DFT results

| Crystal | Space group | Case | Functional | Work function [eV] |
|---|---|---|---|---|
| BaPd2Au(11-20) slab | #166 | d_slab = 11.6 Å | r2SCAN+SOC | 3.57 |